Within DFT (PBEsol), cobalt atom replacing rhodium at the Σ3 [1-10](112) symmetric tilt grain boundary in RhAl of CsCl type (0.87 nm² per solute atom) (remark: not checked against measurements) is found to have a segregation energy at the most stable site, relative to a substitutional site in bulk RhAl (negative = favorable segregation) of -0.01 eV.